Simulation summary

* the reaction SiFI2* → SiFI* + I* on Si-terminated NiSi2(111): optB88-vdW//rev-vdW-DF2 (remark: the same calculation in rev-vdW-DF2 missed its lab check) forward barrier Ea,fwd, referenced to the adsorbed reactant 0.67 eV
* 4H-SiC, As atom occupying a Si lattice site next to a vacancy on the C sublattice, on the hexagonal site of C and the hexagonal site of Si, net spin 1 μB at charge +2 and 0 μB at charge +1: HSE06 (remark: such barriers missed their lab check, and real ones can be far lower) Marcus electron-capture barrier, q = +2 1.89 eV, Eb,p (classical, CC diagram, q = +1 before capture) 0.10 eV, nonradiative hole capture barrier in the Marcus approximation, charge state +1 before capture 0.10 eV
* gas-phase reaction CH3CH(CH3)OH → CH3CHCH2 + H2O: transition-state theory on ωB97M-V//PBE0-D3(BJ) with Lindemann falloff (remark: this method missed its lab check on main-group rates) log₁₀ of the unimolecular rate constant k_uni (s⁻¹) at 300 °C in 100 Pa of N₂ -10.9
* gaseous CoCp(PH3), name: (cyclopentadienyl)(phosphine)cobalt: B2GP-PLYP-D3(BJ)//ωB97X-D3(BJ) (remark: not checked against measurements) first vertical ionization energy 6.98 eV, adiabatic ionization energy 6.78 eV
* low-density non-crystalline InGaZnO₄ (mass density 4.75 g/cm³), In atom (bonded to 5 O at 2.00 to 2.43 Å), defect-free, quenched sample 6: LAK on r²SCAN geometries (remark: such values missed their lab check, which had only other elements; a learned potential made the glass) ¹¹⁵In quadrupole coupling C_Q (eQV_zz/h) -340 MHz
* the gas-phase reaction Ru(chd)(CO)2 + B(OH)(OSiH3)2 → RuH(OB(OSiH3)2)(chd)(CO)2, second reactant: a molecular model of boron's hydroxyl; surface modeled: silica; chd: 1,3-cyclohexadiene: PBE0-D3(BJ)//ωB97X-D3(BJ) (remark: not checked against measurements; a species has a lower, rearranged form; the path may end in a higher isomer of the product) molar reaction enthalpy ΔrH at T = 298 K -16.7 kJ/mol
* the second transition state in the aqueous cleavage of the Si-O bond of SiF3-OSi(OH)3 (a cluster model of SiO2) by water (helped by H3PO4), 3 further explicit waters, etchant at 1 mol/L, associative path; at this point: Si-O forms: B3LYP-D4/C-PCM internuclear distance of the scissile Si–O bond to the leaving group 1.658 Å, abs(ν_imag) 70 1/cm, forming Si–O bond distance 2.945 Å, angle of the bond being formed to the leaving-group bond 78 degrees
* short-circuited Al(001)/wurtzite AlN(0001)/Al(001) capacitor, 8 cation planes thick, fcc Al strained to fit the film, abrupt single-domain model, planes counted from the interface that the polarization points away from: r²SCAN+rVV10 (remark: not checked against measurements; an electrode reconstructed) average Bader charge of the cations in cation plane 1 2.39 e, average Bader charge of the cations in cation plane 2 2.40 e, average Bader charge of the cations in cation plane 3 2.40 e, average Bader charge of the cations in cation plane 4 2.40 e, average Bader charge of the cations in cation plane 5 2.40 e, average Bader charge of the cations in cation plane 6 2.40 e
* polar orthorhombic (Pca21) ZrO2 with Ge on 6.25% of the cation sites, (001) film at +1% biaxial strain, one quasi-random Zr30Ge2O64 cell, uniform polarization reversal through the tetragonal structure: r²SCAN+rVV10 (remark: the tetragonal structure is distorted) volume per cation at the transition state 34.39 Å3, computed band gap Eg (at the transition state) 4.49 eV
* gas-phase reaction AlH(CH3)F → AlF + CH4: ωB97M-V//PBE0-D3(BJ) (remark: not checked against measurements) enthalpy change for the reaction at 298 K 43.5 kJ/mol
* Al(CH₃)F₂(ads) → AlF₂(ads) + CH₃(ads) on Mo(111): harmonic transition-state theory on r²SCAN+rVV10//rev-vdW-DF2 (remark: the same calculation in rev-vdW-DF2 missed its lab check on barriers) log₁₀ of the forward rate constant kf (s⁻¹) at 200 °C 6.4, log₁₀ of the forward rate constant kf (s⁻¹) at 300 °C 7.5, log₁₀ of the forward rate constant kf (s⁻¹) at 400 °C 8.3, log10 of the reverse rate coefficient in s⁻¹ per surface site at 300 °C, for unit coverages of the reacting species 9.1, log10 of the reactive uptake coefficient per gas-surface collision at T = 300 °C 0.0
* an isolated pair of neutral Cu and Bi atoms, lowest electronic state found: scalar-relativistic r²SCAN energy of the second-lowest electron configuration found relative to the lowest at r = 0.35 Å 0.70 eV, energy of the second-lowest electron configuration found relative to the lowest at r = 0.4 Å 0.24 eV, energy of the second-lowest electron configuration found relative to the lowest at r = 1 Å 0.73 eV, energy of the second-lowest electron configuration found relative to the lowest at r = 1.1 Å 0.18 eV, energy of the second-lowest electron configuration found relative to the lowest at r = 1.2 Å 0.68 eV, energy of the second-lowest electron configuration found relative to the lowest at r = 1.3 Å 0.06 eV